FeNiB2 in P21/m, (010) surface, 4.5 Å film; GGA-PBEsol (remark: doubtful); mean NN distance 1.921 Å; slab thickness between the outermost nuclei 2.915 Å; shortest nearest-neighbor distance 1.767 Å
Ge3Si3N8 in Imm2, substitutional B impurity at the Ge site (6-fold site), 1 of 6 replaced; r2SCAN meta-GGA; energy of substitution 1.3 eV
titanium monoselenide in Pnma; PW91; DOS near E_F (about ±0.2 eV) 0.586 states/eV per atom
KRbGeF6(11-20) in P3m1, 5.9-Å-thick slab; GGA-PBE; specific surface energy 0.3 J m-2
Rh4CuCoO8 in F-43m; r2SCAN+rVV10; maximum atom-resolved spin moment 2.569 μ_B
FeBaF4 in Cmc21, substitutional Cu impurity at the Fe site, 1 of 4 replaced; GGA-PBEsol (remark: doubtful: it includes the strain energy of another functional's geometry); energy of substitution -0.1 eV
MoWN2 in P3m1, neutral vacant W site (site 1 of 2), 32-atom supercell, referenced to the pure elements; PET-OMAD-S (machine-learned potential); defect formation enthalpy ΔH_f -0.1 eV
Mg3SbAs in C2/m; PBE+D3(BJ); reciprocal of the direction-averaged inverse hole effective mass 0.160 m₀
Ge2CO2 in I-4m2, sheet, 2 layers; PBE0@PBE; conduction band minimum below the vacuum level 5.0 eV
Al2NP(11-20) in P3m1, 5.2-Å-thick slab; PBE+D3; conduction band minimum below the vacuum level 4.0 eV
SnTiSe4 in P3m1, substitutional Al impurity at the Sn site, 1 of 4 replaced; rVV10; a-axis length 3.728 Å; c 12.15 Å; average nearest-neighbor distance at the 6-coordinate dopant site 2.602 Å; volume change per atom -3.286 %
hafnium monocarbide(0001) in P63/mmc, 9.3-Å-thick slab; GGA-PBE; mean NN distance 2.221 Å; slab thickness between the outermost nuclei 6.811 Å; shortest nearest-neighbor distance 2.219 Å